Compound	System	Method	Remark	Result
clean (0001) surface of α-quartz SiO2, reconstructed into siloxane bridges	C atom (bonded to 3 H and Al; one of 2 alike) of intact adsorbed AlMe2Cl, surface coverage 0.70 nm⁻²	HSE06 ΔSCF on r²SCAN+rVV10 geometries	its lab check passed, but had no case like this	core-level C 1s binding energy (from the vacuum level of the adsorbate-free surface, calibrated to one measured line) 288.51 eV
bare GaAs(110)	C atom (bonded to H and 2 O) of intact adsorbed HCOOH, coverage 0.74 per nm²	r²SCAN ΔSCF on r²SCAN+rVV10 geometries	its lab check passed, but had no case like this; less sure, as electrons probably drifted into a level that the hole pulls down	core-level C 1s binding energy (from the vacuum level of the adsorbate-free surface, calibrated to one measured line) 293.50 eV
hydroxylated monoclinic HfO2(-111), with 2.3 terminal OH and 2.3 bridging OH per nm²	C atom (in C12H29N3Ta; bonded to 3 H and C; one of 7 alike) of the adsorbed product of the step O-H* + Ta(NtBu)(NEt2)3 → O-Ta(NtBu)(NEt2)2* + HNEt2, coverage 0.76 per nm²	HSE06 ΔSCF on r²SCAN+rVV10 geometries	its lab check passed, but had no case like this; the product may have lower forms	core-level C 1s binding energy (from the vacuum level of the adsorbate-free surface, calibrated to one measured line) 289.94 eV
0.25 ML O(fcc)/Ir(111)-(2×2)	C atom (bonded to 2 H, N and C) of intact adsorbed HNEtMe, surface coverage 0.98 nm⁻²	RPBE ΔSCF on r²SCAN+rVV10 geometries	its lab check passed, but had no case like this	core-level C 1s binding energy (from the Fermi level, calibrated to one measured line) 285.26 eV
pristine (1-102) facet of α-phase Al2O3	C atom (bonded to 3 H and C) of intact adsorbed EtOH, surface coverage 0.82 nm⁻²	HSE06 ΔSCF on r²SCAN+rVV10 geometries	-	core-level C 1s binding energy (from the vacuum level of the adsorbate-free surface, calibrated to one measured line) 290.58 eV
Si0.5Ge0.5(100)-(2×1), with one H on each dimer atom	C atom (in C6H18N3Sn; bonded to 3 H and N; one of 6 alike) of the adsorbed product of the step Si-H* + Sn(NMe2)4 → Si-Sn(NMe2)3* + HNMe2, coverage 0.82 per nm²	PBEsol ΔSCF on r²SCAN+rVV10 geometries	its lab check passed, but had no case like this; one random arrangement of the alloy; the product may have lower forms	core-level C 1s binding energy (from the vacuum level of the adsorbate-free surface, calibrated to one measured line) 289.81 eV
H-covered Ge(100)-p(2×1) with all dimers doubly occupied (one H per dimer Ge)	C atom (in C2H6In; bonded to 3 H and In; one of 2 alike) of reacted InMe3 (split into C2H6In (on Ge) and CH3 (on Ge)), surface coverage 0.78 nm⁻²	PBEsol ΔSCF on r²SCAN+rVV10 geometries	its lab check passed, but had no case like this; other products may be lower	core-level C 1s binding energy (from the vacuum level of the adsorbate-free surface, calibrated to one measured line) 288.50 eV
bare (100) face of MgO	C atom (in a molecule with no bond to the surface; bonded to 3 C and Ru; one of 2 alike) of intact adsorbed Ru(EtCp)2, surface coverage 0.71 nm⁻²	PBEsol ΔSCF on r²SCAN+rVV10 geometries	its lab check passed, but had no case like this	core-level C 1s binding energy (from the vacuum level of the adsorbate-free surface, calibrated to one measured line) 289.43 eV
adsorbate-free Co (0001) facet	C atom (bonded to H, 2 C and Ru; C-C 1.50 to 1.54 Å, C-Ru 2.15 Å; one of 2 alike) of intact adsorbed (benzene)(1,3-cyclohexadiene)ruthenium, surface coverage 1.19 nm⁻²	PBEsol ΔSCF on r²SCAN+rVV10 geometries	its lab check passed, but had no case like this; partly dissociated, with a bond stretched by over 18%	core-level C 1s binding energy (from the Fermi level, calibrated to one measured line) 283.96 eV
clean (101) face of TiO2 in the anatase structure	C atom (bonded to 2 O and C) of intact adsorbed acetic acid, surface coverage 0.86 nm⁻²	HSE06 ΔSCF on r²SCAN+rVV10 geometries	less sure, as electrons probably drifted into a level that the hole pulls down	core-level C 1s binding energy (from the vacuum level of the adsorbate-free surface, calibrated to one measured line) 295.26 eV
O-precovered Ru(0001) (0.25 ML, hcp sites, 2×2)	C atom (bonded to 2 H and 2 C) of intact adsorbed CpH, surface coverage 0.99 nm⁻²	PBEsol ΔSCF on r²SCAN+rVV10 geometries	its lab check passed, but had no case like this; a bond of the surface opens	core-level C 1s binding energy (from the Fermi level, calibrated to one measured line) 284.32 eV
pristine β-Si3N4(0001)	C atom (in C6H18N3Si; bonded to 2 H and N, and to Si of the surface) of reacted SiH(NMe2)3 (split into C6H18N3Si (on N and Si) and H (on N)), surface coverage 0.67 nm⁻²	PBEsol ΔSCF on r²SCAN+rVV10 geometries	its lab check passed, but had no case like this; the surface is metastable, as it has a lower form; other products may be lower	core-level C 1s binding energy (from the vacuum level of the adsorbate-free surface, calibrated to one measured line) 290.39 eV
adsorbate-free W (110) facet	C atom (bonded to H and 2 C; one of 2 alike) of intact adsorbed MgCp2, surface coverage 0.88 nm⁻²	r²SCAN ΔSCF on r²SCAN+rVV10 geometries	its lab check passed, but had no case like this; partly dissociated, with a bond stretched by over 18%	core-level C 1s binding energy (from the Fermi level, calibrated to one measured line) 284.31 eV
bare (100) face of TiN	C atom (bonded to 2 H, C and Ru) of intact adsorbed RuCpEt(CO)2, surface coverage 0.86 nm⁻²	RPBE ΔSCF on r²SCAN+rVV10 geometries	its lab check passed, but had no case like this	core-level C 1s binding energy (from the Fermi level, calibrated to one measured line) 284.56 eV
hydroxylated monoclinic ZrO2(-111), with 4.5 bridging OH per nm²	C atom (bonded to 2 H, C and Ga; C-C 1.53 Å, C-Ga 1.98 Å; one of 2 alike) of intact adsorbed GaEt3, coverage 0.75 per nm²	HSE06 ΔSCF on r²SCAN+rVV10 geometries	its lab check passed, but had no case like this; a bond of the surface opens	core-level C 1s binding energy (from the vacuum level of the adsorbate-free surface, calibrated to one measured line) 288.02 eV
bare Si(111) reconstructed 2×2 with adatoms and rest atoms	C atom (bonded to H and 2 C) of intact adsorbed acetylacetone (enol), surface coverage 0.65 nm⁻²	PBEsol ΔSCF on r²SCAN+rVV10 geometries	the real surface's full reconstruction is left out; at best metastable, as a reacted form is lower	core-level C 1s binding energy (from the vacuum level of the adsorbate-free surface, calibrated to one measured line) 289.00 eV